DFT results

Formula	Symmetry	experimental value	Theory	Result
TaHfC<sub>2</sub>	P4/mmm, No. 123	Ta0.5Hf0.5C (alloy, rock salt, Fm-3m): density = 13.6 g/cm³ (X-ray diffraction)	r2SCAN	D<sub>calc</sub> 13.59 g/cm3; ΔE vs. competing phases 27 meV per atom; cohesive energy (E<sub>coh</sub>) 8.29 eV per atom; electronic density of states at the Fermi level N(E<sub>F</sub>) 0.26 per eV per atom
Ag<sub>44</sub>O<sub>15</sub>	P-42m, No. 111	-	r2SCAN	D<sub>calc</sub> 8.13 g/cm3; ΔE vs. competing phases 27 meV per atom; cohesive energy (E<sub>coh</sub>) 2.96 eV per atom
LuTlLi<sub>2</sub>O<sub>4</sub>	P2<sub>1</sub>/m, No. 11	-	r2SCAN	D<sub>calc</sub> 7.92 g/cm3; ΔE vs. competing phases 4 meV per atom; cohesive energy (E<sub>coh</sub>) 4.84 eV per atom
PbGeO<sub>3</sub>	R-3, No. 148	PbGeO3 (phase not stated): density = 6.54 g/cm³ (single crystal)	r2SCAN+rVV10	D<sub>calc</sub> 7.25 g/cm3; ΔE vs. competing phases -17 meV per atom; cohesive energy (E<sub>coh</sub>) 4.83 eV per atom